Simulation summary

Within r²SCAN, Ba₂Pt₄CuSb₃ in P4̄m2 is found to have a Ba 5d partial density of states at the Fermi level per eV per Ba atom of 0.40, a Pt 5d partial density of states at the Fermi level per eV per Pt atom of 0.34, a Cu 3d partial density of states at the Fermi level per eV per Cu atom of 0.13, a Sb 5s partial density of states at the Fermi level per eV per Sb atom of 0.032 and a Sb 5p partial density of states at the Fermi level per eV per Sb atom of 0.45.
Within r2SCAN+U+rVV10, Ag2MnCl4 in I-42m is found to have a formation enthalpy of -0.96 eV atom⁻¹.
Within r2SCAN+rVV10, Rb₄ZrS₄ in P4₂/nmc is found to have a 4p-projected electron count per Rb site in the occupied bands of 6.0, a VBM-referenced center of mass of the occupied Rb 4p partial DOS of -10.09 eV, a 4d-projected electron count per Zr site in the occupied bands of 2.8, a 3p-projected electron count per S site in the occupied bands of 5.0 and a VBM-referenced center of mass of the occupied S 3p partial DOS of -0.93 eV.
Within r²SCAN, Ba₂Au₃Zn in Fmmm is found to have a λ_dip (reflectance) of 690 nm and a R_min at the reflectivity dip of 47 %.
AgHg(CO₃)₂ in C2/c was studied in r²SCAN, where its absolute value of the spin moment μS at the Ag site (SOC included) equals 0.32 Bohr magnetons.
AgCo4Se8 in F-43m was studied in r²SCAN, where its density of states at the Fermi level equals 0.65 per eV per atom.
Hf₅AgSn₃ in P6₃/mcm was studied in r²SCAN, where its 5p-projected electron count per Sn site in the occupied bands equals 3.0 and its EF-referenced center of mass of the occupied Sn 5p partial DOS equals -3.03 eV.
Within r²SCAN, SrCu₂Al₅ in Immm is found to have an average Bader volume per Sr atom of 18.7 Å3, an average Bader volume per Cu atom of 27.4 Å3 and an average Bader volume per Al atom of 13.8 Å3.
Sc₆FeS₂ in P6̄2m was studied in r²SCAN, where its total magnetic moment per atom equals 0.21 μB/atom.
Ca₂LaAg₉ in R3̄m was studied in r²SCAN, where its nearest-neighbour Ag–Ag distance equals 2.82 Å, its shortest Ca–Ag bond length equals 3.28 Å and its shortest La–Ag bond length equals 3.28 Å.
Within r²SCAN, Y₄FeGe₈ in Pmm2 is found to have a shear elastic modulus of 48.5 GPa, a Young's modulus of 121 GPa, a Poisson's ratio σ of 0.25, a ρ of 6.18 g/cm³, a hydrostatic bulk modulus of 78.4 GPa and a universal anisotropy index A^U of 0.60.
Within r²SCAN, Ti₈ON₇ in Fm3̄m is found to have a formation enthalpy of -2.05 eV atom⁻¹.
Within r²SCAN, Heusler LiAg₂Sn in Fm3̄m is found to have a λ_dip (reflectance) of 640 nm and a R_min at the reflectivity dip of 19 %.
SrGaAl in P-6m2 was studied in r²SCAN, where its density of states at the Fermi level equals 0.43 per eV per atom.
Within r²SCAN, Re2Al in I4/mmm is found to have a formation enthalpy of -0.31 eV atom⁻¹.
KOsOBr₄ in C2/m was studied in r2SCAN+rVV10, where its conduction-band effective mass equals 4.00 m_0.